crystal & symmetry & system & theory & remark & result \\
\hline
intermetallic TaVMn$_{4}$Ga$_{2}$ & I4/mmm & - & DFT (LDA) & doubtful: the result may owe much to the strain of another method's geometry & density of states within about 0.4 eV of the Fermi energy 0.820 states/eV per atom; spin polarisation of the electronic states near the Fermi level -52.38 %; maximum local spin moment 1.469 Bohr magnetons \\
InGaSTe & P1 & - & DFT-r2SCAN & - & calculated bandgap energy 0.93 eV \\
Ta$_{3}$Ge$_{5}$As & C2 & - & HISS & - & density of states within about 0.2 eV of the Fermi energy 0.238 states/eV per atom \\
intermetallic Rh$_{5}$Pb$_{3}$ & Cmmm & - & PET-OMat-S (machine-learned potential) & - & frequency of the lowest Γ-point optical mode (negative values denote imaginary frequencies) 62.25 1/cm \\
Hf$_{2}$InN (hafnium indium nitride) & P6$_{3}$/mmc & - & DFT-HSE06 & without LO-TO splitting & highest phonon wavenumber at q = 0 (without LO–TO splitting) 540 1/cm \\
monoclinic AsFCl2 & Cm, No. 8 & - & TASK & - & conduction-band effective mass 1.23 m0 \\
In$_{4}$Al$_{3}$P$_{6}$As & R3m & - & PET-OMAD-S (machine-learned potential) & - & V/N 23.6 Å³/atom \\
intermetallic Hf$_{3}$Sn & Pm$\bar{3}$m & - & DFT-r2SCAN & - & density of states within about 0.2 eV of the Fermi energy 0.794 states/eV per atom; Fermi velocity averaged over the Fermi surface 3.321 10⁵ m/s; direction-averaged Drude plasma frequency 3.649 eV; ħω_p,ab 3.639 eV; ω$_{p}$ ∥ c 3.669 eV; mean ρ$_{0}$ × λ over crystal directions 16.40 10⁻¹⁶ Ω m² \\
intermetallic V$_{3}$MoCu$_{4}$Al$_{4}$ & I4mm & - & r2SCAN+SOC & - & formation energy from the elements -0.22 eV per atom \\
BiInF$_{4}$ (bismuth indium fluoride) & C2/c & same cell size and shape as LuInF$_{4}$ & DFT-HSE06 & - & calculated minimum direct energy gap 3.080 eV \\
Si$_{3}$GeN$_{4}$ & Pm & - & DFT-PBEsol & - & mean electronic dielectric constant ε$_{∞}$ 5.586; long-wavelength refractive index n$_{∞}$ averaged over polarisation directions 2.363 \\
In$_{2}$GaAlSb$_{3}$As & P1 & - & DFT-r2SCAN & - & formation energy from the elements -0.28 eV per atom \\
ScKTe$_{2}$ (scandium potassium telluride) & R3m & - & DFT-HSE06 & - & calculated bandgap energy 1.78 eV \\
intermetallic LiMgPtBi & F$\bar{4}$3m & - & DFT-HSE06 & - & density of states within about 0.2 eV of the Fermi energy 0.159 states/eV per atom; Fermi velocity averaged over the Fermi surface 7.386 10⁵ m/s; isotropic shear modulus μ (Hill approximation) 23.27 GPa; Hill-averaged Young's modulus 63.85 GPa; single-crystal elastic constant C11 97.61 GPa; single-crystal elastic constant C12 75.62 GPa \\
Cu3S2 & R32 & - & r2SCAN-L & - & density of states within about 0.2 eV of the Fermi energy 1.051 states/eV per atom \\
LaPdCuZn & R3m & -1.2% biaxial strain in the (11-20) plane & HISS & - & density of states within about 0.2 eV of the Fermi energy 0.455 states/eV per atom; Fermi velocity averaged over the Fermi surface 6.252 10⁵ m/s; strain energy 2.371 meV atom⁻¹; mean in-plane stress (negative in compression) -1.575 GPa \\
δ-WN & P$\bar{6}$m2 & +2.25% [0001]/[1$\bar{1}$00] shear strain & DFT-HSE06 & - & frequency of the lowest Γ-point optical mode (negative values denote imaginary frequencies) 459.2 1/cm \\
GeSi9C2 & Pmm2 & - & DFT-HSE06 & - & V/N 16.5 Å³/atom \\
In$_{2}$GaP$_{2}$Bi & Cm & - & DFT-PBEsol & - & Debye temperature Θ$_{D}$ from the average sound velocity 231.1 K \\
MgZn$_{5}$Te$_{6}$ (magnesium zinc telluride) & P3m1 & (10$\bar{1}$0)-plane biaxial strain: +1.6%, cell clamped out of plane & TPSSh & - & calculated minimum direct energy gap 1.918 eV \\
ZrMo$_{3}$Ge$_{2}$ (zirconium molybdenum germanide) & I4mm & - & DFT-HSE06 & - & density of states within about 0.2 eV of the Fermi energy 0.242 states/eV per atom \\
AlBNP & Pmm2 & biaxially strained by -2% in the (010) plane & CHGNet 0.3.0 (machine-learned potential) & doubtful: it relaxed to a cell whose proportions differ from the given one's by over 8% & strain energy 4.207 meV atom⁻¹; mean in-plane stress (negative in compression) -2.435 GPa \\
Ti4NbWAl6 & C2/m & - & MS-PBEl & - & formation energy from the elements -0.34 eV per atom \\
CaScCu2Ge2 & P-3m1 & - & DFT-PBEsol & - & frequency of the lowest Γ-point optical mode (negative values denote imaginary frequencies) 47.37 1/cm; ρ$_{ab}$ (phonon-limited, 300 K) 30.79 uOhm cm; phonon resistivity ρ$_{ph}$ parallel to c at room temperature 100.6 uOhm cm; electron-phonon interaction constant lambda 0.657; electron mean free path λ (300 K) 7.000 nm \\
RaMg2SeS2 & Immm & - & PET-MAD-S 1.6 (machine-learned potential) & - & incompressibility 51 GPa \\
YAgSe$_{2}$ (yttrium silver selenide) & C2 & - & PET-OMAD-S (machine-learned potential) & - & incompressibility 60 GPa \\
Al$_{2}$NP & P3m1 & - & HSEsol & - & V/N 14.7 Å³/atom \\
intermetallic Ti$_{2}$RhPtIn$_{2}$ & P$\bar{6}$m2 & - & SevenNet-l3i5 (machine-learned potential) & without LO-TO splitting & highest phonon wavenumber at q = 0 (without LO–TO splitting) 207 1/cm \\
Ti2Mo & P4/mmm & - & DFT-r2SCAN & - & V/N 16.3 Å³/atom \\
CsNaS (cesium sodium sulfide) & P4$_{2}$/mmc & - & GAM & - & single-crystal elastic constant C44 -28.86 GPa \\
NaLa$_{2}$C$_{3}$O$_{9}$F & P$\bar{6}$m2 & - & r2SCAN+D3(BJ) & - & conduction-band effective mass 2.64 m0 \\
intermetallic Ta$_{2}$Cu & I4/mmm & - & DFT-HSE06 & doubtful: the cell is unstable against strain in DFT & single-crystal elastic constant C11 264.2 GPa; single-crystal elastic constant C12 173.3 GPa; single-crystal elastic constant C13 131.7 GPa; single-crystal elastic constant C33 253.8 GPa; single-crystal elastic constant C44 71.13 GPa \\